{"formula": "Ti2TaCo", "sg": "I4/mmm", "xc": "DFT (PBEsol)", "E_f [eV atom⁻¹]": -0.2}
{"formula": "Li4HF3", "sg": "Pm-3m", "case": "[111] axis strained uniaxially by +1.5%", "xc": "DFT-LDA", "volume per atom [Å3/atom]": 8}
{"formula": "NbPd2Al", "sg": "P4/mmm", "xc": "rSCAN", "E_f [eV atom⁻¹]": -0.6}
{"formula": "Ru2PtNiAl4", "sg": "P4mm", "xc": "optB88-vdW", "volume per atom [Å3/atom]": 13}